Calculations on Ni3PtSi2 (P-6m2) with SCAN yield a mean atomic volume of 11.6 Å³/atom.